Task: estimate the BSE on r2SCAN result for trifluorosulfonium tetrafluoroborate (space group Pnma, orthorhombic) (element: S).
Answer: BSE depth of the lowest-energy S K-edge XAS peak below the CBM 7.6 eV and S K-edge linear dichroism 2.03 Mb